Calculated properties

[RPBE//r²SCAN+rVV10] MgCl2(10-14) surface, reaction Mg(CH3COO)2* → Mg vacancy + Mg(CH3COO)2(g) at a top Mg atom (originally bonded to 5 Cl), 1.56 nm² cell (remark: not checked against measurements): desorption energy of the etch product = 1.06 eV